When holes in gamma-ZnCl2 is calculated with HSE06 + spin-orbit coupling, the (S²σ/τ)_max at T = 300 K is 13 ×10¹⁰ W/(m K² s), the (S²σ/τ)_max at T = 600 K is 34 ×10¹⁰ W/(m K² s) and the (S²σ/τ)_max at T = 900 K is 51 ×10¹⁰ W/(m K² s).
We ran HSE06 + spin-orbit coupling on electrons in huntite-type YGa3(BO3)4 and found that its peak relaxation-time-normalized power factor at 300 K with S at least 100 μV K⁻¹ in absolute value is 5.6 ×10¹⁰ W/(m K² s).
When holes in Ba3(PSe4)(PO4) (P-1) is calculated with r2SCAN + spin-orbit coupling, the (S²σ/τ)_max at T = 300 K is 4.5 ×10¹⁰ W/(m K² s), the (S²σ/τ)_max at T = 600 K is 8.0 ×10¹⁰ W/(m K² s) and the (S²σ/τ)_max at T = 900 K is 11 ×10¹⁰ W/(m K² s).
We ran r2SCAN + spin-orbit coupling on electrons in Cs2SrV4O12 (P4/mmm) and found that its (S²σ/τ)_max at T = 300 K is 5.1 ×10¹⁰ W/(m K² s), its (S²σ/τ)_max at T = 600 K is 9.5 ×10¹⁰ W/(m K² s) and its (S²σ/τ)_max at T = 900 K is 11 ×10¹⁰ W/(m K² s).
We ran HSE06 + spin-orbit coupling on holes in Zn2SnSiP4 (I-4) and found that its (S²σ/τ)_max at T = 300 K is 17 ×10¹⁰ W/(m K² s), its (S²σ/τ)_max at T = 600 K is 51 ×10¹⁰ W/(m K² s) and its (S²σ/τ)_max at T = 900 K is 87 ×10¹⁰ W/(m K² s).
When holes in Ca3Ga2O6 (I4/mmm) is calculated with HSE06 + spin-orbit coupling, the (S²σ/τ)_max at T = 300 K is 5.9 ×10¹⁰ W/(m K² s), the (S²σ/τ)_max at T = 600 K is 25 ×10¹⁰ W/(m K² s) and the (S²σ/τ)_max at T = 900 K is 50 ×10¹⁰ W/(m K² s).
We ran HSE06 + spin-orbit coupling on holes in beta-AgVO3 (Cm) (remark: The holes are so heavy that they may hop rather than move in bands, which the calculation assumes) and found that its (S²σ/τ)_max at T = 300 K is 10 ×10¹⁰ W/(m K² s), its (S²σ/τ)_max at T = 600 K is 12 ×10¹⁰ W/(m K² s) and its (S²σ/τ)_max at T = 900 K is 14 ×10¹⁰ W/(m K² s).
When electrons in CdBe2Se3 (Fdd2) is calculated with r2SCAN + spin-orbit coupling, the peak relaxation-time-normalized power factor at 300 K with S at least 100 μV K⁻¹ in absolute value is 2.6 ×10¹⁰ W/(m K² s) and the peak relaxation-time-normalized power factor at 600 K with S at least 100 μV K⁻¹ in absolute value is 12 ×10¹⁰ W/(m K² s).
When electrons in Ag2BeSnS4 (I-4) is calculated with HSE06 + spin-orbit coupling, the (S²σ/τ)_max at T = 300 K is 1.9 ×10¹⁰ W/(m K² s), the (S²σ/τ)_max at T = 600 K is 5.3 ×10¹⁰ W/(m K² s) and the (S²σ/τ)_max at T = 900 K is 12 ×10¹⁰ W/(m K² s).
We ran r2SCAN + spin-orbit coupling on electrons in InP3 (R-3m) (remark: The undoped crystal's own electrons and holes change the coefficient by 10 μV/K or more up to 10²⁰ per cm³ at 300 K, up to 10²⁰ at 600 K and up to 10²⁰ at 900 K, and the second set's often at heavier doping and lower temperature too. Those values, of which some even have their sign reversed, hang on the overlap, and on giving electrons and holes the same relaxation time. r2SCAN can close a real gap. HSE06 gives these bands no gap) and found that its (S²σ/τ)_max at T = 300 K is 1.1 ×10¹⁰ W/(m K² s), its (S²σ/τ)_max at T = 600 K is 3.6 ×10¹⁰ W/(m K² s) and its (S²σ/τ)_max at T = 900 K is 7.0 ×10¹⁰ W/(m K² s).
We ran r2SCAN + spin-orbit coupling on electrons in KBiP2S6 (P21) and found that its (S²σ/τ)_max at T = 300 K is 5.7 ×10¹⁰ W/(m K² s), its (S²σ/τ)_max at T = 600 K is 8.4 ×10¹⁰ W/(m K² s) and its (S²σ/τ)_max at T = 900 K is 9.0 ×10¹⁰ W/(m K² s).
We ran HSE06 + spin-orbit coupling on electrons in cubic SrHfO3 (Pm-3m) and found that its peak relaxation-time-normalized power factor at 300 K with S at least 100 μV K⁻¹ in absolute value is 7.0 ×10¹⁰ W/(m K² s) and its peak relaxation-time-normalized power factor at 600 K with S at least 100 μV K⁻¹ in absolute value is 26 ×10¹⁰ W/(m K² s).
When holes in Cu2B2Se3S (C2) is calculated with HSE06 + spin-orbit coupling, the (S²σ/τ)_max at T = 300 K is 8.2 ×10¹⁰ W/(m K² s), the (S²σ/τ)_max at T = 600 K is 27 ×10¹⁰ W/(m K² s) and the (S²σ/τ)_max at T = 900 K is 46 ×10¹⁰ W/(m K² s).
When holes in Ruddlesden–Popper Cs2SnI2Cl2 (I4/mmm) is calculated with HSE06 + spin-orbit coupling, the (S²σ/τ)_max at T = 300 K is 5.8 ×10¹⁰ W/(m K² s), the (S²σ/τ)_max at T = 600 K is 11 ×10¹⁰ W/(m K² s) and the (S²σ/τ)_max at T = 900 K is 14 ×10¹⁰ W/(m K² s).
When electrons in Sr3Se2S (Immm) is calculated with r2SCAN + spin-orbit coupling, the (S²σ/τ)_max at T = 300 K is 10 ×10¹⁰ W/(m K² s), the (S²σ/τ)_max at T = 600 K is 28 ×10¹⁰ W/(m K² s) and the (S²σ/τ)_max at T = 900 K is 49 ×10¹⁰ W/(m K² s).
When electrons in Ga7Se10 (R32) is calculated with HSE06, the (S²σ/τ)_max at T = 300 K is 12 ×10¹⁰ W/(m K² s), the (S²σ/τ)_max at T = 600 K is 17 ×10¹⁰ W/(m K² s) and the (S²σ/τ)_max at T = 900 K is 21 ×10¹⁰ W/(m K² s).